With r2SCAN+rVV10, we obtain for the (001) facet of orthorhombic Rb₂AgNbS₄ (space group Fddd, #70) (terminated by Rb over 2 S) a surface energy of 0.20 J/m2.

With r²SCAN, we obtain for the (101) facet of tetragonal LaMgGe (space group P4/nmm, #129) (terminated by La over Mg) a surface energy of 1.07 J/m2.

With r²SCAN, we obtain for the (010) facet of triclinic Ca₈Al₃ (space group P1̄, #2) (terminated by a half layer of Ca₂Al over Ca) a surface energy of 0.75 J/m2.

Calculations on the (100) surface of UGeS (space group P4/nmm) (ending in half a plane of UGeS over UGeS) with r²SCAN yield a surface energy of 1.20 J/m2.

With r²SCAN, we obtain for the (010) facet of orthorhombic SnP₂N₄ (space group Cmm2, #35) (terminated by a half layer of SnN₂ over 2 P) a surface energy of 1.48 J/m2.

With r²SCAN, we obtain for the (100) facet of B2 PdAl (terminated by a half layer of Pd over Al) a surface energy of 1.89 J/m2.

With r²SCAN, we obtain for the (010) facet of orthorhombic Al₂SnS₄ (space group Cccm, #66) (terminated by a half layer of Sn over S) a surface energy of 0.12 J/m2.

With r²SCAN, we obtain for the (101̄1) facet of hexagonal MnPtGa (terminated by a half layer of Mn over Ga) a surface energy of 1.53 J/m2.